PBEsol+D3(BJ) predicts that C₈O₄Te₂ (Pnnm) (remark: doubtful: it includes the strain energy of another functional's geometry) has an E_f of 0.09 eV per atom. PBEsol predicts that Ni₃Ti (P6₃/mmc) has an E_f of -0.50 eV per atom. As measured, Ni3Ti (D024, P63/mmc) has a formation enthalpy of -140 kJ/mol. SevenNet-0+D3(BJ) (machine-learned potential) predicts that Ga4Al3As7 (C2) (C2 order with 62% unlike pairs) has an E_f of -0.37 eV per atom. r²SCAN predicts that GaTiMoC (P-3m1) has an E_f of -0.55 eV per atom. N12 predicts that Sn4GeS4Se (R3m) has an E_f of -0.32 eV per atom. MACE-MPA-0 (machine-learned potential) gives ordered NaAl₀.₂₅Ga₀.₇₅O₂ (P1) an E_f of -2.19 eV per atom. r²SCAN+rVV10 predicts that TaHfSe₄ (C2/m) has an E_f of -1.20 eV per atom. MACE-MPA-0 (machine-learned potential) predicts that InMnNb₂ (P4/mmm) has an E_f of -0.01 eV per atom. rev-vdW-DF2 predicts that Al₃B₃N₄Sb₂ (P3m1) has an E_f of -0.32 eV per atom. PBEsol gives ordered In₀.₅Ga₀.₅P (Cmmm) an E_f of 0.22 eV per atom. PBEsol predicts that Na2ScAsSe2S2 (P2/m) has an E_f of -1.10 eV per atom. PBE+U gives Ni₅CrNa₆O₁₂ (P-1) an E_f of -1.50 eV per atom.